Calculated properties

Q: What does HSE06 on r2SCAN geometries give for an In atom (bonded to 6 O; 2.78 Å from the defect) at interstitial H (charge -1; as a hydroxyl; nearest metals In at 2.8 Å, In at 2.9 Å, Ga at 2.9 Å, In at 3.0 Å and In at 3.1 Å) in amorphous indium gallium oxide with an atomic In:Ga ratio of 2:1 (remark: such values missed their lab check, which had only other elements; a learned potential made the glass; metals trap two of the electrons, and in HSE06 such forms are almost never as stable as charge +1; includes a lasting rearrangement of the glass)?
A: The C_Q(¹¹⁵In) is 324 MHz.

Task: estimate the r2SCAN result for an In atom (bonded to 6 O and 1 H; to 6 O without the defect; 1.86 Å from the defect) at interstitial H (charge -1; as H on metal; nearest metals Zn at 1.7 Å, In at 1.9 Å, Zn at 2.2 Å, In at 2.5 Å and Zn at 2.9 Å) in amorphous indium zinc oxide with an atomic In:Zn ratio of 1:3 (remark: such values missed their lab check, which had only other elements; a learned potential made the glass; usually not the lowest form at this charge).
Answer: C_Q(¹¹⁵In) 209 MHz and electric-field-gradient (EFG) asymmetry η 0.52

Q: What does HSE06 on r2SCAN geometries give for an In atom (with a share of the trapped electrons; neighbours O at 2.06, 2.20, 2.27 and 2.40 Å; nearest metal Zn at 2.57 Å; 1.93 Å from the defect) at an O vacancy (charge 0; the missing O was bonded to 2 In and 2 Zn; nearest metals Zn at 1.5 Å, In at 1.9 Å, In at 2.3 Å, Zn at 2.3 Å and Zn at 3.5 Å) in amorphous indium gallium zinc oxide with an atomic ratio of In:Ga:Zn = 3:1:1 (remark: such values missed their lab check, which had only other elements; a learned potential made the glass; it may ionize in a larger cell)?
A: The C_Q(¹¹⁵In) is -401 MHz and the electric-field-gradient (EFG) asymmetry η is 0.70.

Q: What does HSE06 on r2SCAN geometries give for an In atom (bonded to 6 O at 2.00 to 2.60 Å) in amorphous indium gallium oxide with an atomic In:Ga ratio of 1:1 (defect-free quenched configuration #8) (remark: such values missed their lab check, which had only other elements; a learned potential made the glass)?
A: The C_Q(¹¹⁵In) is -439 MHz.